Computed values

* B8N7P [Pm], +1.6% [010] uniaxial strain, lateral dimensions fixed: DFT (PBE) calculated energy band gap 0.74 eV
* In2GaAlSb4 [P3m1]: PET-MAD-S 1.6 (machine-learned potential) (remark: without LO-TO splitting) maximum zone-center phonon frequency (no LO-TO splitting) 314 cm-1
* ordered PtGe0.5Si0.5 [Pmc2_1], +3% equibiaxial strain in (001): MACE-MPA-0 (machine-learned potential) average volume per atom 16.5 Å³/atom
* hexagonal GST-147 [P-3m1], +1.5% equibiaxial strain in (0001): HSE06@PBE (remark: doubtful: the step to a band edge, which was taken from another method's bands, may not hold here) calculated minimum vertical band gap 0.194 eV